DFT results

We ran r2SCAN on MgNi2P2 (space group I4/mmm) and found that its density is 5.16 g cm⁻³, its energy relative to competing phases is 22 meV per atom, its atomization energy per atom is 4.15 eV/atom and its electronic DOS g(E$_{F}$) is 0.41 per eV per atom.